Computed values

With PET-OMat-S (machine-learned potential), we obtain for In2TlAl2Sb5 (space group Imm2, no. 44) (P = 3 GPa) (remark: without LO-TO splitting) an ω_max(Γ) of 319 1/cm. With evGW0@r2SCAN, we obtain for thortveitite-type indium pyrosilicate (uniaxial [010] strain of -2.4%) (remark: doubtful: the step to a band edge, which was taken from another method's bands, may not hold here) a theoretical band gap of 5.7 eV.